Simulation summary

## trigonal Cd5Te4Se (P3m1)
r2SCAN + spin-orbit coupling results
remark: The undoped crystal's own electrons and holes change the coefficient by 10 μV/K or more up to 10¹⁹ per cm³ at 900 K, and the second set's often at heavier doping and lower temperature too. Those values hang on the gap, and on giving electrons and holes the same relaxation time. r2SCAN usually makes a gap too narrow. HSE06 gives these bands a gap of 0.89 eV
undoped Seebeck coefficient (c, 300 K): -1027 μV/K
undoped Seebeck coefficient (c, 600 K): -512 μV/K
undoped Seebeck coefficient (c, 900 K): -309 μV/K

## La3Pd2PtSn3 (P-62m)
r2SCAN meta-GGA results
field gradient Vzz (Pt): 4.16 ×10²¹ V/m²
field gradient's asymmetry (Pt): 0.00

## monoclinic CuIrCa4 (C2/c), 193Ir Mössbauer spectrum
r2SCAN meta-GGA results
quadrupole splitting (Ir): -4.64 mm/s
field gradient Vzz (Ir): -29.9 ×10²¹ V/m²
field gradient's asymmetry (Ir): 0.17

## rhombohedral Pd2Y3 (R-3)
r2SCAN meta-GGA results
width of hyperbolic range: 0.00 eV

## rhombohedral TiTaP3O12 (R3c), at 300 K
r2SCAN meta-GGA results
four phonon percent of heat carrying phonons scattering: 17
tunnelling percent of conductivity: 45

## SnS(100)/Ba3As14(010) heterojunction
r2SCAN+rVV10 with HSE06 band edges results
remark: this method missed its lab check
conduction offset (film less substrate): 0.17 eV

## hexagonal BiAu4Y (P6/mmm)
r2SCAN meta-GGA results
field gradient Vzz (Au): 11.9 ×10²¹ V/m²
field gradient's asymmetry (Au): 0.00
quadrupole coupling size (Au): 157 MHz
highest NQR line (Au): 78.4 MHz

## tetragonal Co2YSb2 (P4/nmm)
r2SCAN + spin-orbit coupling results
magnetic anisotropy constant: -0.0053 MJ/m³
magnetic anisotropy energy: -0.0031 meV per magnetic atom

## trigonal ZnS (P3m1), mobile electrons
HSE06 + spin-orbit coupling results
Seebeck coefficient at 300 K (doping 1e+18 per cm³): -289 μV/K
Seebeck coefficient at 300 K (doping 1e+19 per cm³): -116 μV/K
Seebeck coefficient at 300 K (doping 1e+20 per cm³): -32 μV/K

## tetragonal In3Sr5 (I4/mcm)
r2SCAN meta-GGA results
interband ε2 (3 eV): 3.9
interband ε2 (5 eV): 3.8

## tetragonal HfSr2O4 (P42/ncm)
r2SCAN meta-GGA results
hole Frohlich coupling: 7.66

## orthorhombic In3Au2PtScY2 (Amm2), 197Au Mössbauer spectrum
r2SCAN meta-GGA results
quadrupole splitting (Au): 2.83 mm/s
field gradient Vzz (Au): 26.5 ×10²¹ V/m²
field gradient's asymmetry (Au): 0.20

## Rb2TcS3 (C2/m)
r2SCAN+rVV10 results
net magnetic moment: 0.00 μB/atom

## monoclinic Nb2ZrZnO8 (P2), vacant O site, site 2e at 0.28 0.8 0.81
r2SCAN with HSE06 band edges results
remark: further charges may be stable
emission width at 300 K (hole capture at charge 0): 0.71 eV

## monoclinic Sn3IrLa3 (C2/m)
r2SCAN meta-GGA results
field gradient Vzz (Ir): 14.8 ×10²¹ V/m²
field gradient's asymmetry (Ir): 0.14
quadrupole coupling size (Ir): 292 MHz
highest NQR line (Ir): 146 MHz

## orthorhombic Ag2SrBa5 (Immm)
r2SCAN meta-GGA results
spin polarisation of current: 16 %